Simulation summary

[r2SCAN+U] Ba2MnV2O8(OH) (space group P21/m): effective DOS N_v (T = 300 K) = 2.2e+20 per cm³, separation of the two highest valence bands in the VBM spin channel = 0.42 eV, absolute energy difference between the majority- and minority-spin VBMs = 1.03 eV
[r2SCAN] cubic C6FeK2N6Ni: effective DOS N_v (T = 300 K) = 1.5e+21 per cm³, separation of the two highest valence bands in the VBM spin channel = 0.00 eV, absolute energy difference between the majority- and minority-spin VBMs = 0.02 eV
[r2SCAN+U] orthorhombic gallium iron oxide: effective DOS N_v (T = 300 K) = 1.1e+20 per cm³, separation of the two highest valence bands in the VBM spin channel = 0.04 eV, absolute energy difference between the majority- and minority-spin VBMs = 0.22 eV
[r2SCAN+U] F6FeLiMn (space group P321): effective DOS N_v (T = 300 K) = 4e+20 per cm³, separation of the two highest valence bands in the VBM spin channel = 0.00 eV, absolute energy difference between the majority- and minority-spin VBMs = 1.98 eV
[r2SCAN+U] AsCMnNa2O7 (space group P2_1/m): effective DOS N_v (T = 300 K) = 4.6e+20 per cm³, separation of the two highest valence bands in the VBM spin channel = 0.00 eV, absolute energy difference between the majority- and minority-spin VBMs = 0.95 eV
[r2SCAN+U] Cr4Gd4O11 (space group P1): effective DOS N_v (T = 300 K) = 3.3e+20 per cm³, separation of the two highest valence bands in the VBM spin channel = 0.82 eV, absolute energy difference between the majority- and minority-spin VBMs = 0.07 eV
[r2SCAN+rVV10] C12H10CoN6O6 (space group P21/c): effective DOS N_v (T = 300 K) = 2e+21 per cm³, separation of the two highest valence bands in the VBM spin channel = 0.00 eV, absolute energy difference between the majority- and minority-spin VBMs = 0.40 eV
[r2SCAN+U+rVV10] CsI6SrTi (space group P1): effective DOS N_v (T = 300 K) = 1.4e+20 per cm³, separation of the two highest valence bands in the VBM spin channel = 0.32 eV, absolute energy difference between the majority- and minority-spin VBMs = 0.43 eV